DFT results

1. α-Ge, complex formed by a substitutional boron impurity and a substitutional sulfur impurity (BGe–SGe), at the measured lattice, charge 0, spin 1/2, about Cs symmetry, nucleus: Ge with 4 Ge at 2.44 to 2.45 Å, 3.94 Å from the atom with the most spin, mean of 2 alike: DD-PBE0 on HSE06 geometries (remark: the isotropic part lacks core polarization) isotropic hyperfine coupling A_iso of the ⁷³Ge nucleus -15.9 MHz, ⁷³Ge axial hyperfine parameter b (defined by A∥ = a + 2b) -1.12 MHz